{"formula": "NaGaGeSe3S", "sg": "P1", "xc": "B3LYP", "NaGaGeS4–NaGaGeSe4 mixing energy (I-4 endmembers as reference) [meV/atom]": 1.246}